Formula	Space group	Theory	Computed lowest direct band-gap energy E_dir [eV]
orthorhombic PbCsBr3	Pnma	DFT-LDA	2.770